Formula; System; Theory; Remark; Energy of the defect at the boundary minus that of the same defect in bulk MoSi2 [eV]
diffusion of the interstitial F along the coincidence interface of tetragonal MoSi2(110) with Ta-terminated WC-type TaN(0001); near-coincidence 4:9 cell, rotated through 0.1°, TaN layer under 2.8% and 2.5% in-plane strain; DFT (PBEsol); "the same calculation in r2SCAN missed its lab check; an idealized interface"; -3.83
diffusion of the pair of substitutional Sb and a vacancy on Si sites along the coincidence interface of tetragonal MoSi2(110) with Si-terminated 3C-SiC(111); near-coincidence 4:9 cell, rotated through 0.1°, SiC layer under -2% and -2.3% in-plane strain; RPBE; "the same calculation in r2SCAN missed its lab check; an idealized interface"; -1.08